First-principles data

[a collision-limit estimate on CCSD(T)//PBE0-D3(BJ)] gas-phase reaction V(vinyl)Cl3 → VCl3 + vinyl (remark: not checked against measurements; the program warned about an electronic state): log10 of an upper bound on the high-pressure rate constant in s⁻¹ at 200 °C = -6.9, log10 of an upper bound on the high-pressure rate constant in s⁻¹ at 300 °C = -2.5, log10 of an upper bound on the high-pressure rate constant in s⁻¹ at 400 °C = 0.6
[a collision-limit estimate on ωB97M(2)//PBE0-D3(BJ)] gas-phase reaction Hf(SH)4 → Hf(SH)3 + SH (remark: not checked against measurements): log10 of an upper bound on the high-pressure rate constant in s⁻¹ at 200 °C = -25.6, log10 of an upper bound on the high-pressure rate constant in s⁻¹ at 300 °C = -17.9, log10 of an upper bound on the high-pressure rate constant in s⁻¹ at 400 °C = -12.5
[a collision-limit estimate on PBE0-D3(BJ)] gas-phase reaction AlMe2Cl(NH2Me) → AlMe2Cl + MeNH2 (remark: not checked against measurements): log10 of an upper bound on the high-pressure rate constant in s⁻¹ at 200 °C = 4.3, log10 of an upper bound on the high-pressure rate constant in s⁻¹ at 300 °C = 6.7, log10 of an upper bound on the high-pressure rate constant in s⁻¹ at 400 °C = 8.3
[a collision-limit estimate on ωB97M-V//PBE0-D3(BJ)] gas-phase reaction SiF3(SMe) → SiF3 + SMe (remark: not checked against measurements): log10 of an upper bound on the high-pressure rate constant in s⁻¹ at 200 °C = -25.0, log10 of an upper bound on the high-pressure rate constant in s⁻¹ at 300 °C = -17.4, log10 of an upper bound on the high-pressure rate constant in s⁻¹ at 400 °C = -12.1
[a collision-limit estimate on CCSD(T)//PBE0-D3(BJ)] the gas-phase reaction SeF → Se + F (remark: not checked against measurements): log10 of an upper bound on the high-pressure rate constant in s⁻¹ at 200 °C = -19.9, log10 of an upper bound on the high-pressure rate constant in s⁻¹ at 300 °C = -13.7, log10 of an upper bound on the high-pressure rate constant in s⁻¹ at 400 °C = -9.4
[a collision-limit estimate on r2SCAN-D4//PBE0-D3(BJ)] gas-phase reaction Si(NH2)3(NMe2) → Si(NH2)3 + NMe2 (remark: not checked against measurements): log10 of an upper bound on the high-pressure rate constant in s⁻¹ at 200 °C = -21.1, log10 of an upper bound on the high-pressure rate constant in s⁻¹ at 300 °C = -13.8, log10 of an upper bound on the high-pressure rate constant in s⁻¹ at 400 °C = -8.8
[a collision-limit estimate on ωB97M(2)//PBE0-D3(BJ)] gas-phase reaction ZnMe(SiH3) → Zn(SiH3) + Me (remark: not checked against measurements): log10 of an upper bound on the high-pressure rate constant in s⁻¹ at 200 °C = -15.8, log10 of an upper bound on the high-pressure rate constant in s⁻¹ at 300 °C = -10.0, log10 of an upper bound on the high-pressure rate constant in s⁻¹ at 400 °C = -5.8
[a collision-limit estimate on PBE0-D3(BJ)] gas-phase reaction AlH2(tBu) → AlH2 + tBu (remark: not checked against measurements): log10 of an upper bound on the high-pressure rate constant in s⁻¹ at 200 °C = -10.6, log10 of an upper bound on the high-pressure rate constant in s⁻¹ at 300 °C = -5.5, log10 of an upper bound on the high-pressure rate constant in s⁻¹ at 400 °C = -2.0
[a collision-limit estimate on PBE0-D3(BJ)] gas-phase reaction TeCl2 → TeCl + Cl (remark: not checked against measurements; spin-orbit coupling is treated only roughly): log10 of an upper bound on the high-pressure rate constant in s⁻¹ at 200 °C = -12.0, log10 of an upper bound on the high-pressure rate constant in s⁻¹ at 300 °C = -7.1, log10 of an upper bound on the high-pressure rate constant in s⁻¹ at 400 °C = -3.7
[a collision-limit estimate on ωB97M(2)//PBE0-D3(BJ)] gas-phase reaction Y(iBu)3 → Y(iBu)2 + iBu (remark: not checked against measurements): log10 of an upper bound on the high-pressure rate constant in s⁻¹ at 200 °C = -11.3, log10 of an upper bound on the high-pressure rate constant in s⁻¹ at 300 °C = -5.7, log10 of an upper bound on the high-pressure rate constant in s⁻¹ at 400 °C = -1.7
[a collision-limit estimate on PBE0-D3(BJ)] gas-phase reaction MgCl(NHtBu) → MgCl + NHtBu (remark: not checked against measurements): log10 of an upper bound on the high-pressure rate constant in s⁻¹ at 200 °C = -14.9, log10 of an upper bound on the high-pressure rate constant in s⁻¹ at 300 °C = -9.1, log10 of an upper bound on the high-pressure rate constant in s⁻¹ at 400 °C = -5.0
[a collision-limit estimate on ωB97M(2)//PBE0-D3(BJ)] gas-phase reaction Ge(NMe2)3(OiPr) → Ge(NMe2)3 + OiPr (remark: not checked against measurements): log10 of an upper bound on the high-pressure rate constant in s⁻¹ at 200 °C = -23.2, log10 of an upper bound on the high-pressure rate constant in s⁻¹ at 300 °C = -15.6, log10 of an upper bound on the high-pressure rate constant in s⁻¹ at 400 °C = -10.3
[a collision-limit estimate on ωB97M(2)//PBE0-D3(BJ)] gas-phase reaction InH2(NEtMe) → InH2 + NEtMe (remark: not checked against measurements): log10 of an upper bound on the high-pressure rate constant in s⁻¹ at 200 °C = -11.2, log10 of an upper bound on the high-pressure rate constant in s⁻¹ at 300 °C = -6.0, log10 of an upper bound on the high-pressure rate constant in s⁻¹ at 400 °C = -2.4
[a collision-limit estimate on ωB97M-V//PBE0-D3(BJ)] gas-phase reaction GaH3(AsH3) → GaH3 + AsH3 (remark: not checked against measurements; at the collision or kT/h limit): log10 of an upper bound on the high-pressure rate constant in s⁻¹ at 400 °C = 13.1
[a collision-limit estimate on ωB97M(2)//PBE0-D3(BJ)] gas-phase reaction MoCl2(OH)3 → MoCl(OH)3 + Cl (remark: not checked against measurements): log10 of an upper bound on the high-pressure rate constant in s⁻¹ at 200 °C = -12.8, log10 of an upper bound on the high-pressure rate constant in s⁻¹ at 300 °C = -7.7, log10 of an upper bound on the high-pressure rate constant in s⁻¹ at 400 °C = -4.1
[a collision-limit estimate on ωB97M-V//PBE0-D3(BJ)] gas-phase reaction LaCp2(NMe2) → LaCp2 + NMe2 (remark: not checked against measurements): log10 of an upper bound on the high-pressure rate constant in s⁻¹ at 200 °C = -19.3, log10 of an upper bound on the high-pressure rate constant in s⁻¹ at 300 °C = -12.7, log10 of an upper bound on the high-pressure rate constant in s⁻¹ at 400 °C = -8.0
[a collision-limit estimate on r2SCAN-D4//PBE0-D3(BJ)] gas-phase reaction InHI2 → InI2 + H (remark: not checked against measurements): log10 of an upper bound on the high-pressure rate constant in s⁻¹ at 200 °C = -11.3, log10 of an upper bound on the high-pressure rate constant in s⁻¹ at 300 °C = -6.5, log10 of an upper bound on the high-pressure rate constant in s⁻¹ at 400 °C = -3.1
[a collision-limit estimate on CCSD(T)//PBE0-D3(BJ)] gas-phase reaction Zn(SiMe3)2 → Zn(SiMe3) + SiMe3 (remark: not checked against measurements): log10 of an upper bound on the high-pressure rate constant in s⁻¹ at 200 °C = -11.0, log10 of an upper bound on the high-pressure rate constant in s⁻¹ at 300 °C = -5.7, log10 of an upper bound on the high-pressure rate constant in s⁻¹ at 400 °C = -2.0
[a collision-limit estimate on ωB97M(2)//PBE0-D3(BJ)] the gas-phase reaction CuCp(py) → CuCp + pyridine, py: pyridine (remark: not checked against measurements): log10 of an upper bound on the high-pressure rate constant in s⁻¹ at 200 °C = -3.1, log10 of an upper bound on the high-pressure rate constant in s⁻¹ at 300 °C = 0.4, log10 of an upper bound on the high-pressure rate constant in s⁻¹ at 400 °C = 2.8
[a collision-limit estimate on PBE0-D3(BJ)] gas-phase reaction Mg(acnac)2 → Mg(acnac) + acnac, acnac: 4-methylamino-3-penten-2-onato (remark: not checked against measurements): log10 of an upper bound on the high-pressure rate constant in s⁻¹ at 200 °C = -31.5, log10 of an upper bound on the high-pressure rate constant in s⁻¹ at 300 °C = -22.4, log10 of an upper bound on the high-pressure rate constant in s⁻¹ at 400 °C = -16.0
[a collision-limit estimate on r2SCAN-D4//PBE0-D3(BJ)] gas-phase reaction SiMe2Cl2 → SiMeCl2 + Me (remark: not checked against measurements): log10 of an upper bound on the high-pressure rate constant in s⁻¹ at 200 °C = -20.8, log10 of an upper bound on the high-pressure rate constant in s⁻¹ at 300 °C = -13.9, log10 of an upper bound on the high-pressure rate constant in s⁻¹ at 400 °C = -9.0
[a collision-limit estimate on r2SCAN-D4//PBE0-D3(BJ)] gas-phase reaction AlHF2 → AlF2 + H (remark: not checked against measurements): log10 of an upper bound on the high-pressure rate constant in s⁻¹ at 200 °C = -21.1, log10 of an upper bound on the high-pressure rate constant in s⁻¹ at 300 °C = -14.5, log10 of an upper bound on the high-pressure rate constant in s⁻¹ at 400 °C = -9.9
[a collision-limit estimate on PBE0-D3(BJ)] gas-phase reaction Ge(NMe2)2(OH)2 → Ge(NMe2)2(OH) + OH (remark: not checked against measurements): log10 of an upper bound on the high-pressure rate constant in s⁻¹ at 200 °C = -27.0, log10 of an upper bound on the high-pressure rate constant in s⁻¹ at 300 °C = -19.0, log10 of an upper bound on the high-pressure rate constant in s⁻¹ at 400 °C = -13.5
[a collision-limit estimate on CCSD(T)//PBE0-D3(BJ)] gas-phase reaction ZrMe(OMe)3 → Zr(OMe)3 + Me (remark: not checked against measurements): log10 of an upper bound on the high-pressure rate constant in s⁻¹ at 200 °C = -13.9, log10 of an upper bound on the high-pressure rate constant in s⁻¹ at 300 °C = -8.2, log10 of an upper bound on the high-pressure rate constant in s⁻¹ at 400 °C = -4.2